DFT results

With r2SCAN with HSE06 band edges, we obtain for a film of Bi3Ni on amorphous SiO2 (remark: a learned potential made the glass; doubtful) a p-SBH of 5.118 eV.